Calculated properties

compound, case, theory, remark, result
"bare cubic TaN(100), distorted", "W atom (bonded to 6 C) of intact adsorbed W(CO)6, coverage 0.65 per nm²", r2SCAN+rVV10, "the thin slab distorts; the surface is metastable, as it has a lower form; a lower magnetic state wasn't used", shortest W-C bond distance 2.00 Å; W-C bond length (max) 2.27 Å; height above the topmost non-hydrogen atom of the adsorbate-free surface 2.3 Å
zircon-type hafnium(IV) silicate, "F incorporated on the O sublattice complexed with Ti incorporated on the Hf sublattice, charge -1, Cs symmetry", PBEsol at r2SCAN's lattice, -, bond length r(F–Si) in the defect centre 1.651 Å
"aqueous conversion of [Pb(H2PO4)2(H2O)3] (roughly square pyramidal, singlet, ligand bound by 2 phosphoryl O, protonated at phosphoryl O ×4) to [Pb(H2PO4)2(H2O)] (trigonal pyramidal, singlet, ligand bound by 2 phosphoryl O, protonated at phosphoryl O ×4)", "balanced by liquid water; ligand, in any protonation state: phosphate", ωB97M-V/SMD//B3LYP-D4 with no outer waters, not checked against measurements, standard-state Gibbs free energy change (25 °C) -6.8 kJ mol⁻¹
amorphous In-Ga-Zn-O (In:Ga:Zn = 2:1:3), "Zn atom (bonded to 4 O; 2.93 Å from the defect) at an O vacancy holding one H (charge +1; as H on metal; the missing O was bonded to 1 Ga and 2 Zn; nearest metals Ga at 1.8 Å, Zn at 1.9 Å, Zn at 2.1 Å, Zn at 2.9 Å and Ga at 3.3 Å)", r2SCAN meta-GGA, such values missed their lab check; a learned potential made the glass, C_Q (e²qQ/h) of ⁶⁷Zn 33.0 MHz; quadrupolar asymmetry parameter η_Q 0.07